According to LDA, the lanthanum niobium oxide La<sub>2</sub>Nb<sub>2</sub>O<sub>9</sub> in #12 (remark: doubtful: it includes the strain energy of another functional's geometry) has a formation energy of -3.12 eV/atom.

At the r²SCAN level, O<sub>6</sub>RbTe<sub>2</sub> in #227 shows a formation energy of -1.26 eV/atom.